{"compound": "AuHf30SbC15TeBr28", "space_group": "Cm", "system": "(001) surface", "method": "r2SCAN", "surface energy per unit area [J m-2]": 0.07}
{"compound": "ordered Ta1.5Nb0.5Si", "space_group": "Cmmm", "system": "(001) slab", "method": "PBEsol", "surface energy per unit area [J m-2]": 2.96}
{"compound": "WAlCN", "space_group": "P63mc", "system": "(10-12) surface", "method": "r2SCAN", "remark": "may be polar", "surface energy per unit area [J m-2]": 2.98}
{"compound": "K3BiO", "space_group": "Cm", "system": "(010) slab", "method": "r2SCAN+rVV10", "surface energy per unit area [J m-2]": 0.37}
{"compound": "NbV5C3", "space_group": "C2/m", "system": "(010) slab", "method": "r2SCAN", "surface energy per unit area [J m-2]": 2.81}
{"compound": "CaPrGe3", "space_group": "Cmcm", "system": "(010) slab", "method": "r2SCAN", "surface energy per unit area [J m-2]": 0.53}
{"compound": "TlIn18Sb5S36", "space_group": "Pm", "system": "(101) surface", "method": "r2SCAN", "surface energy per unit area [J m-2]": 0.15}
{"compound": "Ti5Ta2Si2N10", "space_group": "P-3m1", "system": "(0001) slab", "method": "PBEsol", "surface energy per unit area [J m-2]": 0.03}
{"compound": "LuScMg4Rh4", "space_group": "Amm2", "system": "(122) slab", "method": "r2SCAN", "surface energy per unit area [J m-2]": 1.27}
{"compound": "Sr16Bi7PdPtSc7O48", "space_group": "P1", "system": "(001) surface", "method": "r2SCAN", "surface energy per unit area [J m-2]": 1.14}
{"compound": "PdCdSb", "space_group": "F-43m", "system": "(331) surface", "method": "r2SCAN", "surface energy per unit area [J m-2]": 0.79}
{"compound": "ordered NiGe0.5Si0.5", "space_group": "Pmn2_1", "system": "(011) slab, spin-paired calculation", "method": "r2SCAN", "surface energy per unit area [J m-2]": 1.71}
{"compound": "CoNiB2", "space_group": "Amm2", "system": "(111) slab", "method": "r2SCAN", "surface energy per unit area [J m-2]": 1.89}
{"compound": "Y5NiBi2", "space_group": "Pnma", "system": "(100) surface, no spin", "method": "PBEsol", "surface energy per unit area [J m-2]": 1.02}
{"compound": "Au4Al3", "space_group": "I4/mmm", "system": "(110) surface", "method": "r2SCAN", "surface energy per unit area [J m-2]": 0.69}
{"compound": "bismuth telluride iodide", "space_group": "P3m1", "system": "(0001) slab", "method": "r2SCAN+D4", "surface energy per unit area [J m-2]": 0.11}
{"compound": "YZnAsS", "space_group": "R3m", "system": "(11-20) slab", "method": "r2SCAN+rVV10", "surface energy per unit area [J m-2]": 0.91}
{"compound": "chalcopyrite cadmium silicon diarsenide", "space_group": "I-42d", "system": "(102) slab", "method": "r2SCAN+rVV10", "surface energy per unit area [J m-2]": 0.79}
{"compound": "Ba4Mg4SbAs3F4", "space_group": "P4mm", "system": "(112) slab", "method": "r2SCAN", "surface energy per unit area [J m-2]": 0.53}
{"compound": "Lu3AlN", "space_group": "Pm-3m", "system": "(100) slab", "method": "r2SCAN", "surface energy per unit area [J m-2]": 1.33}
{"compound": "TiTaCo", "space_group": "I4mm", "system": "(105) slab", "method": "PBEsol", "surface energy per unit area [J m-2]": 2.54}
{"compound": "Mg4W13Ru12", "space_group": "I-43m", "system": "(100) slab", "method": "r2SCAN", "surface energy per unit area [J m-2]": 2.50}
{"compound": "Ti2MoHg", "space_group": "Fm-3m", "system": "(210) slab", "method": "r2SCAN+rVV10", "surface energy per unit area [J m-2]": 2.38}
{"compound": "Zn4GeTe5", "space_group": "P3m1", "system": "(11-21) slab", "method": "r2SCAN+rVV10", "surface energy per unit area [J m-2]": 0.45}